* Ga-doped antipolar orthorhombic Pbca Hf0.5Zr0.5O2 with 6.25% Ga on the cation sites and 1.56% charge-compensating O vacancies on the O sites, clamped to the polar phase's (111) plane at +2% biaxial strain, in its own lowest orientation, one quasi-random Hf15Zr15Ga2O63 cell: HSE06 on r2SCAN+rVV10 geometries (remark: not checked against measurements) energy relative to the polar Pca21 film 11.8 meV per formula unit
* polar orthorhombic (Pca21) ZrO2 with Ca on 3.12% of the cation sites and compensating vacancies on 1.56% of the O sites, clamped to the polar phase's (111) plane at -2% biaxial strain, in its own lowest orientation, one quasi-random Zr31CaO63 cell: DFT (PBEsol) (remark: not checked against measurements) energy relative to the polar Pca21 film 0.0 meV per formula unit
* O-deficient, Sr-doped monoclinic HfO2 (P21/c), 3.12% of cation sites holding Sr and 1.56% of O sites empty for charge neutrality, clamped to the polar phase's (111) plane at 0% biaxial strain, in its own lowest orientation, one quasi-random Hf31SrO63 cell: HSE06 on r2SCAN+rVV10 geometries (remark: not checked against measurements; the monoclinic phase is strongly distorted) energy relative to the polar Pca21 film 15.6 meV per formula unit
* Y-doped antipolar orthorhombic Pbca Hf0.5Zr0.5O2 with 6.25% Y on the cation sites and 1.56% charge-compensating O vacancies on the O sites, clamped to the polar phase's (111) plane at -3% biaxial strain, in its own lowest orientation, one quasi-random Hf15Zr15Y2O63 cell: DFT-LDA (remark: not checked against measurements) energy relative to the polar Pca21 film -11.1 meV per formula unit